Relaxed structures from a DFT study of these cases:
- bulk polar (Pca21) Hf0.5Zr0.5O2; ordered alloy, stress-free
- bulk hcp Re; stress-free
- a shorted capacitor of polar (Pca21) Hf0.5Zr0.5O2 (111) between Re(0001) electrodes; 6 cation planes thick, ordered alloy, hcp Re strained to fit the film, abrupt single-domain model

They can include metastable forms, forms that only their symmetry keeps from distorting, and reference structures, such as a clean host or a free molecule. Many lattices were held, and may come from another functional. Learned potentials proposed many of the starting structures, and made any amorphous part.

A periodic stack of film and electrode (12 Hf, 48 O, 42 Re and 12 Zr atoms), relaxed in r2SCAN+rVV10 with its third lattice vector free:
114
Lattice="-3.4862 6.227 0 -7.2698 0 0 -3.3674 -0.2452 31.6754" pbc="T T T"
Hf -8.938 3.234 0.176
O -3.5 2 0.51
O -9.033 5.423 0.934
O -6.919 2.96 0.978
O -0.641 0.416 1.7
O -4.574 3.777 1.929
O -3.311 0.002 2.075
O -9.119 3.226 2.278
O -5.457 1.187 2.786
Hf -3.536 2.049 2.754
Zr -7.266 2.109 2.89
Zr -8.655 5.292 2.997
Hf -5.15 5.363 3.086
O -6.919 4.125 3.512
O -1.748 1.223 3.812
O -10.478 5.134 3.883
O -4.087 2.556 4.636
O -8.056 5.863 4.963
O -6.816 2.133 5.073
O -5.334 5.346 5.219
O -8.947 3.316 5.678
Hf -6.999 4.158 5.733
Zr -3.487 4.234 5.838
Zr -1.392 1.184 5.926
Hf -5.147 1.268 6.028
O -6.925 0.02 6.454
O -3.204 1.042 6.838
O -5.213 3.349 6.76
O -7.568 4.655 7.614
O -8.057 1.766 7.9
O -10.292 4.249 8.007
O -5.337 1.236 8.16
O -5.165 5.444 8.59
Hf -7.006 0.051 8.676
Zr -3.491 0.123 8.789
Zr -4.88 3.315 8.871
Hf -8.631 3.39 8.979
O -3.142 2.137 9.404
O -8.713 5.471 9.723
O -6.684 3.156 9.803
O -7.598 0.563 10.558
O -4.24 3.94 10.783
O -3.018 0.105 10.952
O -8.807 3.367 11.121
O -5.166 1.318 11.549
Hf -3.221 2.173 11.588
Zr -6.996 2.217 11.727
Zr -8.344 5.422 11.832
Hf -4.825 5.492 11.96
O -6.577 4.238 12.402
O -8.764 1.372 12.683
O -10.148 5.354 12.769
O -3.935 2.874 13.315
O -7.629 6.064 13.758
O -6.591 2.196 13.882
O -4.997 5.539 14.143
O -8.586 3.572 14.478
Hf -6.696 4.306 14.552
Zr -10.497 4.265 14.695
Zr -8.311 1.317 14.794
Hf -4.891 1.391 14.794
O -6.508 0.105 15.367
O -2.958 1.813 15.377
O -5.032 3.415 15.468
Re -3.011 1.436 17.408
Re -5.827 0.481 17.468
Re -5.118 3.281 17.546
Re -7.687 2.431 17.663
Re -9.741 4.079 17.735
Re -7.217 5.067 17.656
Re -11.843 5.914 17.725
Re -4.626 1.721 19.612
Re -7.224 0.852 19.749
Re -2.6 -0.031 19.759
Re -9.31 2.588 19.76
Re -6.648 3.516 19.781
Re -11.344 4.372 19.794
Re -8.716 5.31 19.771
Re -5.681 0.562 22.068
Re -10.352 1.448 22.089
Re -7.734 2.331 22.071
Re -5.11 3.209 22.064
Re -9.76 4.12 22.066
Re -7.139 5.002 22.061
Re -11.795 5.898 22.067
Re -9.872 -0.058 24.243
Re -7.241 0.835 24.242
Re -4.639 1.726 24.248
Re -9.28 2.613 24.241
Re -6.664 3.511 24.224
Re -11.313 4.384 24.239
Re -8.692 5.285 24.226
Re -10.39 1.437 26.518
Re -7.717 2.352 26.544
Re -11.805 5.88 26.508
Re -5.692 0.537 26.595
Re -5.127 3.219 26.587
Re -9.763 4.126 26.573
Re -7.151 4.991 26.627
Re -9.776 0.008 28.61
Re -7.243 0.863 28.611
Re -9.285 2.606 28.584
Re -4.621 1.682 28.73
Re -11.321 4.371 28.667
Re -6.682 3.536 28.804
Re -8.73 5.261 28.801
O -11.202 4.217 30.684
O -8.977 0.867 30.827
O -4.432 1.393 30.822
O -6.657 3.936 30.95
O -8.824 5.1 31.188
Hf -6.886 5.962 31.52
Zr -8.528 2.957 31.601
Zr -10.7 5.961 31.616
